Simulation summary

- gas-phase reaction Ru(tmm)(CO)2 + SiH(OSiH3)3 → RuH(Si(OSiH3)3)(tmm)(CO)2, second reactant: a molecular model of a hydride; surface modeled: silica; tmm: trimethylenemethane: r2SCAN-D4//ωB97X-D3(BJ) (remark: not checked against measurements; a species has a lower, rearranged form; the bond is only partly broken in the product) reaction enthalpy at 298 K -123.5 kJ/mol
- α-cristobalite SiO2(101) with 4.9 single silanols per nm², reaction O-Mo(NtBu)2(NMe2)* + H2O → O-Mo(NtBu)2(OH)* + HNMe2 (co-reactant's ligand exchange; following O-H* + Mo(NtBu)2(NMe2)2 → O-Mo(NtBu)2(NMe2)* + HNMe2; the grafted Mo is bonded to one O of the surface), 1.63 nm² cell: r2SCAN+rVV10 (remark: not checked against measurements) adsorption energy before reaction (negative if bound) -0.75 eV, reaction energy (from the separated reactants to the separated products) 0.03 eV, reaction energy (from the separated reactants to the separated products, at the best site found) -0.03 eV, reaction energy (from the separated reactants to the adsorbed products, before desorption) -0.82 eV, desorption energy of the gaseous product 0.85 eV